{"compound": "AlIn₅P₆", "space_group": "Pm", "system": "+2.25% biaxial strain in the (010) plane", "method": "DFT-HSE06", "longest In–X distance (X = first-shell neighbor) [angstrom]": 2.634, "perpendicular strain ε⊥ along the (010) normal [%]": -1.361}